Task: estimate the PBEsol result for the band of the C-C stretch of CH bonded to two C and Hf (the lower in wavenumber of 2 such; 2 modes per cell) at the reacting site after the step O-H* + HfCp2Cl2 → O-Hf(C5H5)2Cl* + HCl on α-cristobalite SiO2(101) surface with 4.9 single silanol groups per nm² (1.6 nm² per periodic cell) (remark: not checked against measurements; the product may have lower forms).
Answer: out-of-plane IR intensity per cell 1.6 km/mol